Computed values

[r²SCAN+rVV10] O₅TiY₂ [P2₁/m]: ΔHf = -3.78 eV atom⁻¹
[r²SCAN] MnFeCo [I4mm]: ΔHf = -0.07 eV atom⁻¹
[r²SCAN+rVV10] InO₃Sb [Pnma]: ΔHf = -1.57 eV atom⁻¹
[r²SCAN+rVV10] F₂Zr [P6₃/mmc]: ΔHf = -3.17 eV atom⁻¹
[r²SCAN+rVV10] CrN₅P₂ [P-1]: ΔHf = -0.45 eV atom⁻¹
[r²SCAN] Mg₃NbO₅ [P1]: ΔHf = -2.90 eV atom⁻¹
[r²SCAN] GaMo3N5 [P-6m2]: ΔHf = -0.45 eV atom⁻¹
[r²SCAN] Cd₂HgPt₃ [Cmcm]: ΔHf = -0.28 eV atom⁻¹
[r²SCAN] Mo₂O₆Si [P4₂/mnm]: ΔHf = -2.34 eV atom⁻¹
[r²SCAN] MnZn₂ [Fd-3m]: ΔHf = -0.10 eV atom⁻¹
[r²SCAN] Mg₃O₅Sr₂ [Pmmn]: ΔHf = -2.90 eV atom⁻¹
[r²SCAN+U+rVV10] Cl₈Fe₂Na [C2/m]: ΔHf = -1.04 eV atom⁻¹